Simulation summary

Calculations on Zn2GeO3 [P4/nmm] with r²SCAN yield an energy of formation of -1.26 eV per atom.